DFT results

Compound, Symmetry, Method, Volume [Å³ per atom]
trigonal Mg₃₀BaB₄₂, P31m, r²SCAN, 12.2